Simulation summary

| Compound | Symmetry | System | Functional | Electronic part of the relative permittivity after widening the bandgap to that of HSE06 | Total (electronic + ionic) dielectric constant with the gap shifted to that of HSE06 |
|---|---|---|---|---|---|
| Mg₃HgTe₄ | I4̄2m | carriers: electrons | PBEsol, with the gap widened to HSE06's | 6.2 | 9.8 |
| MgSnN₂ | R3̄m | carriers: electrons | PBEsol, with the gap widened to HSE06's | 6.0 | 21.6 |
| Ga4Si2As2TeSe3 | P3m1 | carriers: holes | PBEsol, with the gap widened to HSE06's | 8.8 | 10.5 |
| ZnAl2SnAs4 | I-42m | carriers: electrons | PBEsol, with the gap widened to HSE06's | 10.1 | 12.1 |
| GeSiC₂ | P4̄m2 | carriers: electrons | PBEsol, with the gap widened to HSE06's | 6.9 | 10.1 |
| r-BS | R3̄m | carriers: electrons | PBEsol, with the gap widened to HSE06's | 5.8 | 6.1 |
| delafossite AgAlO2 | R-3m | carriers: holes | PBEsol, with the gap widened to HSE06's | 5.1 | 9.6 |
| AgZn₂GaSe₄ | I4̄2m | carriers: electrons | PBEsol, with the gap widened to HSE06's | 6.8 | 9.8 |